Computed values

baddeleyite-type hafnium oxide, V<sub>O</sub>-Nb<sub>Hf</sub> complex, on the O site with 3 Hf neighbours at a mean 2.08 Å, net spin 1 μB at charge -2 and 2 μB at charge -3, in a metastable form at charge -2 | r²SCAN (remark: the spin is unsure; the host also self-traps holes; such values missed their lab check) | emission width at 0 K (hole capture at charge -3): 0.40 eV